{"formula": "intermediate of the gas-phase ligand exchange InCp + AlCl3 → InCl + AlCpCl2", "case": "singlet state, after bond formation but before bond cleavage", "xc": "ωB97X-D3(BJ)", "S − S(separated reactants) at 298 K and 1 bar [J/(mol K)]": -152.8, "length of the additional In-Cl bond between the two reactants [Å]": 2.90, "bond order (Mayer) of the additional In···Cl bonding interaction between the reactants": 0.27, "net Hirshfeld charge on the first reactant moiety [e]": 0.22}
{"formula": "Ru", "sg": "P6_3/mmc", "case": "hafnium on the ruthenium sublattice at the γ_us configuration for (0001) slip by 1/3[1-100]", "xc": "DFT-r2SCAN", "remark": "not checked against measurements; the reference site may not be converged", "E_seg at the site nearest the fault plane, negative for binding [eV]": -0.670, "change in fault energy per 1% of sites, estimated for a dilute random solid solution [mJ/m²]": -32.9}
{"formula": "4H-SiC", "sg": "P63mc", "case": "interstitial Ir, net spin 1 μB at charge +2 and 0 μB at charge +1, in a metastable form at charge +1", "xc": "DFT-r2SCAN", "remark": "one charge is never the lowest (negative U); a lower electronic state was found; such values missed their lab check", "relaxation energy in charge state +2, from the equilibrium geometry of charge state +1 [eV]": 0.68, "Huang–Rhys factor in charge state +2, starting from the geometry of charge state +1": 30, "energy of the effective phonon mode at charge +2, 1D configuration coordinate for the +2/+1 transition [meV]": 20, "relaxation energy in charge state +1, from the equilibrium geometry of charge state +2 [eV]": 0.61, "Huang–Rhys factor in charge state +1, starting from the geometry of charge state +2": 23, "energy of the effective phonon mode at charge +1, 1D configuration coordinate for the +2/+1 transition [meV]": 23}
{"formula": "Si", "sg": "P6_3/mmc", "case": "Zr_Si at the (0001) I3 (T2) stacking fault, charge state 0", "xc": "r2SCAN (VASP)", "net atomic charge of Zr from Bader analysis, site nearest the fault plane [e]": 1.4, "minimum Zr–Si separation for the site nearest the fault plane [Å]": 2.537, "off-center displacement of Zr at the site closest to the fault plane [Å]": 0.91, "Bader charge of Zr far from the fault [e]": 1.3, "smallest zirconium–silicon separation well away from the fault [Å]": 2.550, "off-center displacement of Zr far from the fault [Å]": 1.05}
{"formula": "wurtzite AlN", "sg": "P63mc", "case": "La on Al's site, neutral, averaged over directions", "xc": "PBEsol (partly with r2SCAN force constants) + T-matrix and Boltzmann transport", "remark": "the same calculation in r2SCAN missed its lab check; from a small supercell, whose images affect the defect strongly", "lattice contribution to the thermal conductivity at 300 K with 1 × 10¹⁷ defects per cm³ [W/(m·K)]": 309, "κ_L at 300 K with 1 × 10¹⁸ defects/cm³ [W/(m·K)]": 290, "lattice thermal conductivity at 300 K for a defect concentration of 1 × 10¹⁹ cm⁻³ [W/(m·K)]": 223, "κ_L at 300 K with 1 × 10²⁰ defects/cm³ [W/(m·K)]": 98.9, "κ_ph (T = 300 K, n_def = 1 × 10²¹ cm⁻³) [W/(m·K)]": 25.1}
{"formula": "amorphous In-Ga-Zn oxide (In:Ga:Zn = 3:1:1)", "case": "O atom (bonded to 3 In and 1 Ga; 3.09 Å from the defect) at an O vacancy (charge 0; the missing O was bonded to 2 In and 2 Zn; nearest metals In at 1.7 Å, Zn at 2.1 Å, In at 2.2 Å, Zn at 2.6 Å and Ga at 3.2 Å)", "xc": "LAK on r2SCAN geometries", "remark": "such values missed their lab check; a learned potential made the glass", "¹⁷O quadrupolar coupling constant C_Q [MHz]": 1.98}
{"formula": "monoclinic HfO2", "sg": "P2_1/c", "case": "point defect Co_Hf, charge -1, spin 2, about C1 symmetry, nucleus: O with 1 Co at 1.93 Å and 2 Hf at 2.07 to 2.12 Å, 1.93 Å from the atom with the most spin", "xc": "DFT-HSE06", "p-projected spin magnetization within the atom's PAW sphere [electrons]": 0.153}
{"formula": "the gas-phase dissociative electron attachment e⁻ + ZnMe(tBu) → Zn(tBu) + CH3⁻", "xc": "B2GP-PLYP-D3(BJ)//ωB97X-D3(BJ)", "remark": "not checked against measurements", "thermochemical threshold at 0 K [eV]": 2.92}
{"formula": "amorphous Al2O3 with 7.2×10¹⁴ OH/cm²", "case": "MoOCl4 adsorbed on a full inhibitor layer of acetic acid (bound by AcOH + OH* → C2H3O2* + H2O; 5.4 per nm²), 1.11 nm² of surface per supercell", "xc": "transition-state theory on HSE06-D3(BJ)//r2SCAN+rVV10", "remark": "not checked against measurements; one patch of a glass that a learned potential made; the reference layer relaxed to a lower form; the slab has a lower form; with estimated vibrations", "Arrhenius desorption activation energy of the intact molecule at 400 °C [eV]": 0.95, "250 °C rate constant for desorption as the intact molecule, as log10(k/s⁻¹)": 8.4, "400 °C rate constant for desorption as the intact molecule, as log10(k/s⁻¹)": 10.4, "550 °C rate constant for desorption as the intact molecule, as log10(k/s⁻¹)": 11.7}
{"formula": "non-defect Al-O bond near the interface of a-InGaZnO4 covered by a-Al2O3", "case": "0.3 Å into the amorphous InGaZnO4 from interface 1, total charge 0, reaction: among the atoms of Al-O + HF, a step that breaks In-O, In-O, In-O, In-O, In-O, O-Al and O-H and forms In-F, In-O, In-O, In-O, In-O, O-Al and O-H", "xc": "RPBE + transition-state theory with a kT/h prefactor", "remark": "one path at one site in one model; a more direct path may be much lower; may include a change elsewhere in the stack; not checked against measurements", "common logarithm of the forward rate coefficient in s⁻¹, with zero-point correction, at 125 °C": -6.9, "common logarithm of the forward rate coefficient in s⁻¹, with zero-point correction, at 400 °C": 1.4, "base-10 logarithm of the reverse rate constant (s⁻¹) including zero-point energy at 125 °C": -4.2, "base-10 logarithm of the reverse rate constant (s⁻¹) including zero-point energy at 400 °C": 3.0}
{"formula": "antipolar orthorhombic (Pbca) Hf0.5Zr0.5O2 with Yb on 6.25% of the cation sites and compensating vacancies on 1.56% of the O sites", "case": "stress-free, one quasi-random Hf15Zr15Yb2O63 cell", "xc": "r2SCAN+rVV10", "remark": "not checked against measurements", "energy relative to the polar orthorhombic Pca2_1 phase [meV per formula unit]": -13.4}
{"formula": "orthorhombic Pca2_1 ZrO2 with La and Al on 3.12% and 3.12% of the cation sites and compensating V_O on 1.56% of the O sites", "case": "fully relaxed at zero stress, one Zr30LaAlO63 special quasirandom structure, uniform switching path that exchanges the polar and spacer layers", "xc": "DFT-r2SCAN", "remark": "not checked against measurements", "energy of the polarization-reversed state with respect to the starting state, for a fixed dopant arrangement [meV per formula unit]": 13.9, "P_sp (half the switching charge along c) [μC cm⁻²]": 45.1}